Simulation summary

| crystal | symmetry | system | functional | energy difference ΔE with respect to the unstrained lattice [meV atom⁻¹] | average in-plane stress (tensile positive) [GPa] |
|---|---|---|---|---|---|
| In3AlN4 | Cm | -0.75% biaxial strain in the (001) plane | PET-OMAD-S (machine-learned potential) | 1.123 | -1.716 |